| Crystal | Space group | Theory | CTE anisotropy Δα (max − min over a, b and c) between 300 K and 800 K, from MD using a DFT-corrected force field [10⁻⁶/K] |
|---|---|---|---|
| F<sub>6</sub>HfMn | Fm-3m, No. 225 | PET-OMat corrected by r2SCAN | 0.0 |